Computed values

formula, symmetry, method, volume per atom [Å^3/atom]
WAu2, Cmcm, DFT-PBEsol, 16.3
CsGaSe2, C2/c, PET-MAD-S 1.6 (machine-learned potential), 34.7
La2Sc2BiSb, I4mm, DFT-PBEsol, 28.3
SiGe3C6, Cm, DFT-PBEsol, 10.4
Ga3BP4, Amm2, DFT-r2SCAN, 19.0
BaBi2B2O7, R32, MACE-MPA-0+D3(BJ) (machine-learned potential), 14.7
Nb2V2S5Te3, Pm, r2SCAN+D3(BJ), 22.1
InGa4N5, P1, PET-OMat-S (machine-learned potential), 12.5